Calculated properties

Task: estimate the r2SCAN+rVV10 result for the reaction O-BCl2* + H2O + H2O → O-BCl(OH)* + HCl + H2O (co-reactant's ligand exchange; following O-H* + BCl3 → O-BCl2* + HCl; the grafted B is bonded to one O of the surface) on α-cristobalite SiO2(101) with 4.9 single Si-OH groups per nm² (slab model with a 1.63 nm² lateral cell) (remark: not checked against measurements).
Answer: energy of co-adsorbing both molecules ahead of reaction (negative when bound) -1.75 eV, reaction energy from separated reactants to separated products -0.51 eV, reaction energy from separated reactants to separated products, best site found -0.66 eV, pre-desorption reaction energy, from separated reactants to adsorbed products -1.57 eV and energy change on desorption of both gaseous reaction products 1.06 eV